| crystal | symmetry | functional | result |
|---|---|---|---|
| nitronium nitrate (nitrogen pentoxide) | #194 | SOGGA11 | calculated energy gap 0.56 eV |
| Li2CdGeTe4 | #121 | DFT-r2SCAN | m_h* (harmonic average over directions) 0.369 m_0 |